{"compound": "bare copper(111) versus amorphous SiO2, OH coverage 4.1 nm⁻²", "system": "initial uptake of (cyclopentadienyl)trimethoxohafnium with no inhibitor, gas-phase precursor at a pressure of 10 Pa", "method": "transition-state theory on rev-vdW-DF2//r2SCAN+rVV10 (no better than guessing on published processes)", "remark": "this method missed its lab check on sticking probabilities; first steps on ideal surfaces, not a film's selectivity; one patch of a glass that a learned potential made; the limits are for a further step that takes 1 s or no time; the slab has a lower form; this approach missed its lab check on selectivity", "lower limit of log10 of the uptake rate on Cu(111) over that on SiO2 (350 °C)": -7.0}